{"formula": "the gas-phase dissociation BCl2(hfac)⁺ → BCl2 + hfac⁺ (rearranged)", "case": "hfac: hexafluoroacetylacetonato", "xc": "ωB97M-V//ωB97X-D3(BJ)", "remark": "not checked against measurements", "ΔE_diss(0 K) [eV]": 5.47}